DFT results

Task: estimate the LDA result for MoTi [Cmmm].
Answer: volume 15.0 Å³ per atom

Q: What does PBEsol give for As4BeCdGe2 [I-4]?
A: The volume is 22.2 Å³ per atom.